Simulation summary

| crystal | space group | case | method | remark | result |
|---|---|---|---|---|---|
| MoTeS4 | P2/m | +3% biaxial strain in the (100) plane | OFR2 | - | magnetic moment 0.33 μB per atom |
| MnPt$_2$Fe | C2/m, No. 12 | - | MACE-MPA-0 (machine-learned potential) | - | atomic volume 14.4 Å3/atom |
| WMnO4 | Cmmm | - | HSE06 | doubtful | calculated band gap 1.28 eV |
| Rh$_3$BaB$_2$ | P6/mmm, No. 191 | -2% (0001) biaxial strain | r²SCAN | - | lattice parameter along the a axis 5.627 Å; unit-cell edge length c 2.994 Å; crystallographic density D$_x$ 9.457 g/cm³; average nearest-neighbor distance ⟨d$_{NN}$⟩ 2.340 Å; shortest bond length from Rh to its first coordination sphere 2.209 Å; maximum first-shell bond length around rhodium 2.209 Å |
| ordered In$_{0.2}$Ga$_{0.8}$As | I$\bar{4}$, No. 82 | - | GFN1-xTB (tight binding) | - | atomic volume 24.2 Å3/atom |
| Zn$_2$BeHgS$_2$Se$_2$ | P2, No. 3 | - | PBEsol+D3(BJ) | - | directionally averaged hole effective mass (harmonic mean) 0.250 m₀ |
| PbTi$_3$B | Pm$\bar{3}$m, No. 221 | - | LDA | - | formation enthalpy -0.44 eV per atom |
| SnCaS$_2$ | P4/mmm, No. 123 | - | optB88-vdW | without LO-TO splitting | highest optical phonon frequency at Γ 214 1/cm |